First-principles data

AlN, Y_Al-Y_Al associate, charge -1, spin 1/2, about Cs symmetry, nucleus: Al with 4 N at 1.85 to 1.90 Å, 3.18 Å from the atom with the most spin, mean of 2 alike by PBEsol on HSE06 geometries => e²qQ/h of ²⁷Al -2.42 MHz, local spin population from Voronoi analysis 0.006 electrons
sapphire (Al2O3), Ca_Al-Zn_Al associate, charge -1, spin 1/2, about C1 symmetry, nucleus: Al with 6 O at 1.82 to 1.97 Å, 1.97 Å from the atom with the most spin by DD-PBE0 on HSE06 geometries => e²qQ/h of ²⁷Al 3.54 MHz, local spin population from Voronoi analysis -0.009 electrons